| compound | symmetry | case | functional | remark | result |
|---|---|---|---|---|---|
| SiO2 | P41212 | α-cristobalite structure, in tension along [110], other stresses relaxed | HSE06 on r2SCAN geometries | the same calculation in r2SCAN missed its lab check; the structure may change to another form before the highest stress; in r2SCAN an instability sets in before the peak | theoretical tensile strength (estimated at the strain of the r2SCAN stress peak) 69.8 GPa |
| W | Im-3m | ordered alloy with Ni on 1 of 16 W sites, neutral W15Ni cell of symmetry Pm-3m, in tension along [100], other stresses relaxed | r2SCAN | not checked against measurements; earlier instabilities weren't tested | ideal tensile strength (first maximum of the true stress) 26.2 GPa; critical engineering strain εc at peak tensile stress 13.5 %; Δσ_ideal/σ_ideal(pure host) -18.8 % |
| VC | Fm3̄m, cubic | tensile loading in the [100] direction, uniaxial stress state | r2SCAN | this method missed its lab check; in r2SCAN an instability sets in before the peak | ideal tensile strength (first maximum of the true stress) 39.6 GPa; normalised ideal strength σid/E 0.065 |
| GeTe | R3m, rhombohedral | polar rhombohedral phase, uniaxial tensile stress along [21̄1̄3], lateral stresses relaxed | PBEsol | the same calculation in r2SCAN missed its lab check; the functionals may not fail in the same way | ideal tensile strength (first maximum of the true stress) 3.22 GPa |
| AlAs | F-43m | under a constant hydrostatic pressure of 4 GPa, in tension along [100], other stresses relaxed, stress and strain counted from the hydrostatic state | HSE06 on r2SCAN geometries | not checked against measurements; a rough estimate, from a coarse k-mesh; in r2SCAN an instability sets in before the peak | theoretical tensile strength (estimated at the strain of the r2SCAN stress peak) 29.2 GPa |
| Ga substituting for Al at the Σ7 (321)[1̄11] symmetric tilt grain boundary in fcc Al | - | one Ga atom per 0.30 nm² of GB area, tension normal to the GB at 0 K, lateral lattice parameters fixed, 52-site bicrystal, minimum width 4.9 Å, GB spacing 14 Å | PBEsol | not checked against measurements; a rearranged structure's, as it gave way in part first, so it may depend much on the loading steps; usually a few % past an instability | maximum normal stress in a first-principles tensile test 9.2 GPa |
| RuSi | Pm3̄m, cubic | [111] tensile test at a constant confining pressure of 4 GPa, other stresses relaxed, stress and strain measured from the hydrostatically compressed state | RPBE | not checked against measurements; in r2SCAN an instability sets in before the peak | ideal tensile strength (first maximum of the true stress) 20.5 GPa; critical engineering strain εc at peak tensile stress 27.5 % |
| AuSn | P6₃/mmc, hexagonal | NiAs structure, under uniaxial tensile stress along [0001] | RPBE | the same calculation in r2SCAN missed its lab check | ideal tensile strength (first maximum of the true stress) 2.92 GPa |
| fcc Cu with interstitial N at its Σ5 (210)[001] symmetric tilt grain boundary | - | one N atom per 0.14 nm² of GB area, tension normal to the GB at 0 K, lateral lattice parameters fixed, 30-site bicrystal, minimum width 3.6 Å, GB spacing 12 Å | RPBE | not checked against measurements; a rearranged structure's, as it gave way in part first, so it may depend much on the loading steps; usually a few % past an instability | maximum normal stress in a first-principles tensile test 12.3 GPa |
| BAs | F4̄3m, cubic | [100] tensile test at a constant confining pressure of 4 GPa, other stresses relaxed, stress and strain measured from the hydrostatically compressed state | HSE06 on r2SCAN geometries | not checked against measurements | theoretical tensile strength (estimated at the strain of the r2SCAN stress peak) 60.8 GPa |
| Ge | Fd3̄m, cubic | periodically ordered alloy containing 1 Mg_Ge per 16 Ge lattice sites, neutral Ge₁₅Mg supercell, space group F4̄3m, uniaxial tension along [111], all other stress components relaxed | RPBE | not checked against measurements; earlier instabilities weren't tested | ideal tensile strength (first maximum of the true stress) 8.67 GPa; critical engineering strain εc at peak tensile stress 17.5 %; Δσ_ideal/σ_ideal(pure host) -20.5 % |
| TaSi₂ | P6₂22, hexagonal | C40-type structure, tensile axis [0001], uniaxial stress state | PBEsol | the same calculation in r2SCAN missed its lab check; in r2SCAN an instability sets in before the peak | ideal tensile strength (first maximum of the true stress) 37.8 GPa |